DFT results

## substitutional Si on the Sn site in freestanding 1T-SnSe2 monolayer
rev-vdW-DF2 results
remark: a lower bound, as the guest's own compounds aren't counted; not checked against measurements
formation energy of the neutral defect under Sn-rich conditions, with μ_Si referenced to diamond-structure Si: 0.32 eV
formation energy of the neutral defect under Se-rich conditions, with μ_Si referenced to diamond-structure Si: -0.49 eV